First-principles data

formula, space group, case, functional, remark, result
AgCaSr2, "P4mm, #99", -, r²SCAN+rVV10, -, density of states within about 0.2 eV of the Fermi level 0.912 states/eV per atom
AgCuSb2, Amm2, -, r2SCAN, -, volume 23.6 Å³/atom
Ta4Si2CN, P-3m1, -, LDA, -, volume 13.3 Å³/atom
Na2KP, "Pmmn, #59", +1.5% biaxial strain in the (001) plane, HSE06, -, lattice constant a 4.997 Å; lattice constant b 6.542 Å; lattice constant c 6.949 Å; density 1.697 g/cm³; mean distance to the nearest neighbour 3.049 Å; shortest distance from P to its first shell of neighbours 2.914 Å
AuKCsP, "P2_1/m, #11", -, PBEsol, doubtful, hole mass (harmonic mean over directions) 1.363 m_e
Ag3Mg5, "Cmmm, #65", -, r²SCAN+SOC, -, density of states within about 0.2 eV of the Fermi level 0.266 states/eV per atom
KClF, "I4/mmm, #139", -, SevenNet-l3i5 (machine-learned potential), -, volume 23.4 Å³/atom
Cs6OPo2, "P-3m1, #164", -, r2SCAN, -, mean electron effective mass 0.29 m_e